formula & space group & functional & remark & magnetic moment [μB/atom] \\
\hline
CoZnGa₂ & P4₂/mnm, #136 & r2SCAN & - & 0.0 \\
Tl₂NiGeO₆ & P2₁/c, #14 & r²SCAN+U & - & 0.0 \\
SrBeI₄ & Pnma, #62 & r2SCAN & - & 0.0 \\
Ni₂CuAs₃ & P6₃/mcm, #193 & PBEsol & - & 0.0 \\
corundum-type indium sesquioxide & - & r2SCAN & - & 0.0 \\
Ca₂ZnSiTe & P6₃/mmc, #194 & HSE06 & - & 0.0 \\
LuVSe₂ & R3̄m, #166 & r2SCAN & - & 0.6 \\
NbVN & P4/nmm, #129 & PBEsol & - & 0.0 \\
Cs3K2BaNi6O12 & P-1 & r²SCAN+U & - & 0.0 \\
Mn2NH & I-42d & r2SCAN & - & 0.0 \\
MgTaVRh3Sb3 & Cm & SCAN & - & 0.0 \\
LuY(BO3)2 & P-1 & r²SCAN0 & - & 0.0 \\
lithium metavanadate & R3̄, #148 & r²SCAN+rVV10 & - & 0.0 \\
Mg₄HfN₄ & Cmcm, #63 & r2SCAN & - & 0.0 \\
TaW₂B₃ & Cmcm, #63 & r²SCAN+D4 & - & 0.0 \\
Sr₁₁O₈ & R3̄m, #166 & r²SCAN+rVV10 & - & 0.0 \\
MnFeCo₄GaSi & P4/mmm, #123 & r2SCAN & - & 1.3 \\
MgNiPt₂O₆ & R3, #146 & r²SCAN+U & the magnetic order is undecided & 0.2 \\
ScAs₂S₂ & R3̄m, #166 & rev-vdW-DF2 & - & 0.0 \\
Cu₂CdTiTe₄ & I4̄2m, #121 & r²SCANh & - & 0.0 \\
ScNb₂C₂N & I4/mmm, #139 & r2SCAN & - & 0.0 \\
MgTc(BO3)2 & R-3 & r²SCANh & the magnetic order is undecided & 0.0 \\
V₃B₇ & P6/m, #175 & r2SCAN & - & 0.0 \\
Ti6PbTe & Pm-3 & r²SCAN+rVV10 & the magnetic order is undecided & 0.6 \\